Computed values

HSE06 gives NaMn₃AlO₈ (R3̄m) a wavenumber of the strongest Raman band above 50 cm⁻¹ at the HSE06 level of 639 cm-1, an absolute Raman efficiency of the dominant line above 50 cm⁻¹ at the HSE06 level of 857.7 10⁻⁹ per cm and steradian, a total Raman scattering efficiency above 50 cm⁻¹ (HSE06, LO modes excluded) of 1718.6 10⁻⁹ per cm and steradian, an integrated intensity of the strongest Raman mode normalized to the total spectral area, calculated with HSE06 of 50 % and an ω_max(Γ) in HSE06 without LO-TO splitting of 675 cm-1.